Computed values

Within r²SCAN, the (100)-oriented twin boundary within monoclinic HfO₂ (remark: not checked against measurements) is found to have a W_sep (work of separation) of 3.77 J/m^2.

Within rev-vdW-DF2, the band of the rock of CH3 bonded to N (the 2nd highest in wavenumber of 3 such; 3 modes per cell) at the reacting site before the step O-H* + O-Hf(C5H5)(NMe2)2* → (O)2Hf(C5H5)(NMe2)* + HNMe2 (earlier: HfCp(NMe2)3 binds at O-H and loses NMe2 as HNMe2) on a-SiO₂ with 4.1 surface OH sites per nm² (cell area 1.5 nm²) (remark: not checked against measurements; one small patch, and a learned potential made the glass) is found to have a per-cell infrared absorption intensity for light polarized normal to the surface of 14 km/mol.

Within binary-encounter-Bethe (BEB) theory on Hartree-Fock orbitals with an ωB97M-V threshold, gaseous AlF2(NH2) (name: amidodifluoroaluminium) (remark: not checked against measurements) is found to have a Maxwellian electron-impact ionization rate coefficient at T_e = 2 eV of 6.8e-17 m³/s, a Maxwellian electron-impact ionization rate coefficient at T_e = 3 eV of 6.4e-16 m³/s, a Maxwellian electron-impact ionization rate coefficient at T_e = 5 eV of 5.1e-15 m³/s and a Maxwellian electron-impact ionization rate coefficient at T_e = 10 eV of 3.3e-14 m³/s.

Within r²SCAN, an In atom (with a share of the trapped electrons; neighbours O at 2.07, 2.14, 2.16 and 2.21 Å; nearest metal Ga at 2.68 Å; 2.1 Å from the defect) at an O vacancy holding one H (charge -1; as H on metal; the missing O was bonded to 1 In and 2 Ga; nearest metals Ga at 1.8 Å, Ga at 1.8 Å, In at 2.1 Å, Ga at 3.6 Å and Ga at 3.6 Å) in amorphous phase of In-Ga-Zn-O with 2:3:1 cation stoichiometry (remark: not checked against measurements; a learned potential made the glass; it may ionize in a larger cell; metals trap two of the electrons, and in HSE06 such forms are almost never as stable as charge +1; without the cell's charged background, about 0.2 eV higher per unit of positive charge; with the core hole its sign may differ) is found to have an initial-state In 1s core-level binding energy shift relative to the In average in the defect-free film of -0.11 eV and an initial-state contribution to the In 1s binding energy shift, referenced to the same atom with no defect present of 0.20 eV.

hcp Zn (P63/mmc) was studied in r²SCAN with spin–orbit coupling (remark: not checked against measurements), where its (ρ₀λ)_a, constant mean free path equals 10.4 ×10⁻¹⁶ Ω m², its ρ₀λ product along c (constant mean free path approximation) equals 7.97 ×10⁻¹⁶ Ω m² and its directionally averaged resistivity–mean free path product, constant-λ approximation equals 9.44 ×10⁻¹⁶ Ω m².

The reaction GeH2(g) + Cl* → GeH2Cl* (insertion in a surface bond) at a surface Ge atom on chlorine-passivated germanium (111) surface (1.25 nm² surface cell) was studied in r²SCAN+rVV10 (remark: not checked against measurements; other bonds change too), where its E_ads before reaction (negative = bound) equals -0.95 eV and its reaction energy relative to the separated reactants equals -2.35 eV.

Within r²SCAN, interstitial O₂ in a-InGaZnO with In:Ga:Zn = 1:4:1 (at a site beside a void where it rests at charge 0 as a triplet O2 molecule, with O bonded to Zn at 2.37 Å, and O bonded to Zn at 2.50 Å, Fermi level at the conduction band minimum, against O2 gas) (remark: a learned potential made the glass; not checked against measurements, and a related check on crystals missed; without dispersion; one site in one model) is found to have a charged-state formation energy (q = 0) of 0.41 eV, a charged-state formation energy (q = -1) of -0.30 eV and a charged-state formation energy (q = -2) of -0.42 eV.

A free-standing 0.65 nm diameter [0001] nanowire of NbSi2 (P6222) (15 atoms per repeat, as Nb5Si10, 300 K, current along the wire) was studied in PBEsol + non-self-consistent spin-orbit coupling on rescaled r²SCAN geometries (remark: not checked against measurements; partly reconstructed from the ideal cut), where its conductance in the ballistic limit (Fermi energy shifted by -0.2 eV) equals 2.65 G₀, its conductance in the ballistic limit (Fermi energy shifted by -0.1 eV) equals 2.89 G₀, its conductance in the ballistic limit (Fermi energy shifted by +0.1 eV) equals 3.00 G₀ and its conductance in the ballistic limit (Fermi energy shifted by +0.2 eV) equals 2.11 G₀.

Within DD-r²SCAN, the point defect Tc_In in bixbyite In₂O₃ (Ia3̄, #206) (most stable geometry for each charge state) (remark: not checked against measurements) is found to have a relaxation volume in charge state +1 with the Fermi level at the valence band maximum of -4.6 Å3 and a charge-state +1 relaxation volume, Fermi level pinned to the conduction band edge of 1.1 Å3.

Within r²SCAN+rVV10, the reaction O-H* + MoO2Cl2 → O-MoO2Cl* + HCl at a full inhibitor layer of butylphosphonic acid (bound by BuPO3H2 + OH* → PC4H10O3* + H2O; 3.4 per nm²), less one molecule per cell, on amorphous MoO₃ with 4.1 × 10¹⁴ OH/cm² (model of Mo native oxide) (1.46 nm² supercell) (remark: not checked against measurements; from a constrained structure, not a true saddle; one patch of a glass that a learned potential made; the products lie above the transition state; the reference layer relaxed to a lower form) is found to have a ΔE_TS (vs. separated reactants) of -0.21 eV and a shift of the transition-state energy by the inhibitor, inhibited less uninhibited surface, each at its best site of -0.23 eV.

gaseous CoI2 (name: cobalt diiodide) was studied in ωB97M-V//ωB97X-D3(BJ) (remark: a ground state's spin is unsure), where its energy change of the cation on relaxation from the neutral geometry equals 0.00 eV.

Within RPBE//r²SCAN+rVV10, the etch step (*Si)2(*SiH)Si(OH) + HF(g) + HF(g) → (*Si)(*SiH)SiF(OH) + *SiH + HF(g) (HF breaking the Si-Si back bond, with a second HF as the proton's relay) on half-OH, half-H terminated Si(100)-(2×1) surface (one of each per dimer, every OH on the same side of the row) (1.18 nm² surface cell) (remark: not checked against measurements) is found to have a co-adsorption energy of both molecules before reaction (negative if bound) of -0.76 eV, a ΔE_rxn (separated reactants → separated products) of -0.38 eV, a ΔE_rxn (separated reactants → adsorbed products, before desorption) of -0.36 eV and a desorption energy of the volatile product of -0.01 eV.